First-principles data

YAu in Pnma, orthorhombic
functional: r²SCAN
Im ε_inter at ħω = 0.5 eV: 68
Im ε_inter at ħω = 0.75 eV: 44
Im ε_inter at ħω = 1 eV: 34
Im ε_inter at ħω = 1.25 eV: 26
Im ε_inter at ħω = 1.5 eV: 20
Im ε_inter at ħω = 2 eV: 13

Ca3Mg2In in P4/mmm
functional: r²SCAN
Im ε_inter at ħω = 0.5 eV: 64
Im ε_inter at ħω = 0.75 eV: 17
Im ε_inter at ħω = 1 eV: 7.3
Im ε_inter at ħω = 1.25 eV: 7.8
Im ε_inter at ħω = 1.5 eV: 12
Im ε_inter at ħω = 2 eV: 12

Sr2MgCu3Sb4 in P-4m2, tetragonal
functional: r²SCAN
Im ε_inter at ħω = 3 eV: 19
Im ε_inter at ħω = 5 eV: 8.3

MnFeCoGa in Pmmm, orthorhombic
functional: r²SCAN
Im ε_inter at ħω = 0.5 eV: 45
Im ε_inter at ħω = 0.75 eV: 60
Im ε_inter at ħω = 1 eV: 42
Im ε_inter at ħω = 1.25 eV: 33
Im ε_inter at ħω = 1.5 eV: 27
Im ε_inter at ħω = 2 eV: 21